Zn5Mg3S5Te3 in P3m1, no. 156, As_S center (site 5 of 5), on 1 of 15 sublattice sites by LDA (remark: doubtful: it includes the strain energy of another functional's geometry) -> substitutional energy 2.11 eV
NiCaBa3 in R-3m, no. 166, Zn_Ni center, on 1 of 7 sublattice sites by HSE06 (remark: doubtful: it includes the strain energy of another functional's geometry) -> substitutional energy 0.02 eV
Ti2Si2MoC5 in P3m1, no. 156, Mg_Ti center (site 1 of 2), on 1 of 8 sublattice sites by PET-OMat-S (machine-learned potential) -> substitutional energy 2.14 eV
famatinite-type Cu3AsSe4, Li_Cu center (site 2 of 2), on 1 of 12 sublattice sites by HSE06 -> substitutional energy -1.46 eV
Rh4TiZr3 in P4/mmm, no. 123, Ta_Zr center (12-fold site), on 1 of 12 sublattice sites by r2SCAN+SOC (remark: doubtful: it includes the strain energy of another functional's geometry) -> substitutional energy 0.82 eV
AlY3N in Pm-3m, no. 221, In_Al center, on 1 of 8 sublattice sites by MACE-MPA-0 (machine-learned potential) -> substitutional energy -0.46 eV
BaSiP2O8 in C2/m, no. 12, Ga_Si center, on 1 of 4 sublattice sites by PBEsol -> substitutional energy 4.56 eV
HfZn2O4 in C2/m, no. 12, Sb_Zn center, on 1 of 10 sublattice sites by HSE06 -> substitutional energy 3.45 eV
Mo2AgLaO8 in I-4, no. 82, Cu_Ag center, on 1 of 4 sublattice sites by vdW-DF3-opt2 (remark: doubtful: it includes the strain energy of another functional's geometry) -> substitutional energy 0.49 eV
NiTiSc in P-62m, no. 189, Mg_Sc center, on 1 of 9 sublattice sites by r2SCAN -> substitutional energy 0.65 eV
SnNa2Br4 in Cmmm, no. 65, Pb_Sn center, on 1 of 4 sublattice sites by HSE06 -> substitutional energy -0.61 eV
Zn5Cd3S2Te6 in Cm, no. 8, Au_Cd center (next to 1 S and 3 Te), on 1 of 6 sublattice sites by HSE06 (remark: doubtful: it includes the strain energy of another functional's geometry) -> substitutional energy 1.72 eV
Hf5Si4 in P41212, no. 92, Zr_Hf center (6-fold site), on 1 of 20 sublattice sites by r2SCAN -> substitutional energy -0.10 eV
Pt2IrZr in P4/mmm, no. 123, Nb_Zr center, on 1 of 8 sublattice sites by SG4 (remark: doubtful: it includes the strain energy of another functional's geometry) -> substitutional energy 1.17 eV
CaRhSi in P4/nmm, Ni substituting for Si, 1 in 8 by BEEF-vdW (remark: doubtful: it includes the strain energy of another functional's geometry) -> substitutional energy 1.52 eV
Sn5Cu2AgAu4 in P3m1, no. 156, Zn_Au center (site 2 of 4), on 1 of 12 sublattice sites by LDA (remark: doubtful: it includes the strain energy of another functional's geometry) -> substitutional energy 0.37 eV
Ag8LaTe6 in R-3, no. 148, Au_Ag center (7-fold site), on 1 of 16 sublattice sites by mBEEF (remark: doubtful: it includes the strain energy of another functional's geometry) -> substitutional energy 0.09 eV
tetragonal Nb4N3, Na_Nb center (5-fold site), on 1 of 20 sublattice sites by r2SCAN+rVV10 -> substitutional energy 1.38 eV
In5AlP4Sb2 in P3m1, Sn substituting for Sb (site 1 of 2), 1 in 6 by AM05 (remark: doubtful: it includes the strain energy of another functional's geometry) -> substitutional energy 0.47 eV
ZnIr4Nb3 in P4/mmm, no. 123, Ni_Ir center (next to 4 Ir and 8 Nb), on 1 of 16 sublattice sites by PBEsol -> substitutional energy 0.77 eV
Mg4Au3Cu in R-3m, Pt substituting for Au (14-fold site), 1 in 12 by OFR2 (remark: doubtful: it includes the strain energy of another functional's geometry) -> substitutional energy -0.61 eV
L12 Al3Ti in Pm-3m, no. 221, Mg_Ti center, on 1 of 8 sublattice sites by PBEsol -> substitutional energy 1.73 eV
corundum-type V2O3, Sn_V center, on 1 of 16 sublattice sites by mBEEF (remark: doubtful: it includes the strain energy of another functional's geometry) -> substitutional energy 3.05 eV
Cu3AsS4 in I-42m, no. 121, Au_As center, on 1 of 4 sublattice sites by PBEsol -> substitutional energy 0.91 eV
Hf3Ge2 in P4/mbm, Ru substituting for Hf (6-fold site), 1 in 18 by PBEsol -> substitutional energy 1.57 eV
HgSbP in P3m1, no. 156, Ge_Sb center, on 1 of 9 sublattice sites by LDA (remark: doubtful: it includes the strain energy of another functional's geometry) -> substitutional energy -0.05 eV
AlB2-type CrB2, Ga_Cr center, on 1 of 8 sublattice sites by r2SCAN -> substitutional energy 3.33 eV
GaLiSi2O6 in C2/c, no. 15, Bi_Si center, on 1 of 8 sublattice sites by MACE-MPA-0 (machine-learned potential) -> substitutional energy 6.86 eV
Si5GeSn4 in I-4m2, no. 119, B_Si center (site 3 of 3), on 1 of 15 sublattice sites by PET-MAD-S 1.6 (machine-learned potential) -> substitutional energy 1.00 eV
BeAs2 in C2/c, no. 15, Pb_As center (site 2 of 5), on 1 of 16 sublattice sites by LAK (remark: doubtful: it includes the strain energy of another functional's geometry) -> substitutional energy 1.72 eV
SnSSe in P63mc, Ga substituting for Sn, 1 in 8 by r2SCAN+D3(BJ) -> substitutional energy 0.74 eV
wurtz-stannite Cu2MgSiS4, Cr_Si center, on 1 of 4 sublattice sites by PBEsol -> substitutional energy 1.01 eV